DFT results

CaCdO$_2$ [P4/mmm, no. 123] by DFT (LDA) → ΔH$_f$ -2.5 eV atom⁻¹